We ran r2SCAN on r2SCAN+rVV10 geometries on a free-standing (-111) film of 8 cation layers cut from monoclinic (P21/c) HfO2 (with 4 × (O replaced by 2 F) on each face per 44 Å² cell) (remark: not checked against measurements) and found that its surface energy (mean of both faces, relative to the crystal and free HF and H2O at 0 K) is -1.15 J/m2, its energy relative to the bulk monoclinic (P21/c) phase and free HF and H2O at 0 K is -194.8 meV per cation, its energy change from the bare film (per O replaced by 2 F, taking up HF and giving off H2O, negative if favorable) is -1.636 eV and its magnitude of the difference between its faces' vacuum levels is 0.00 eV.

We ran r2SCAN on r2SCAN+rVV10 geometries on a freestanding (011)-oriented monoclinic ZrO2 (P21/c) thin film with a thickness of 8 cation layers (before adsorption) (remark: not checked against measurements) and found that its surface energy (mean of both faces) is 1.59 J/m2, its energy relative to the bulk monoclinic (P21/c) phase is 470.3 meV per cation and its magnitude of the difference between its faces' vacuum levels is 0.00 eV.